First-principles data

crystal & symmetry & functional & total magnetic moment without the 4f contribution [μB per formula unit] \\
\hline
Tm2MoSbO8 & Cmmm & r2SCAN+U & 0.00 \\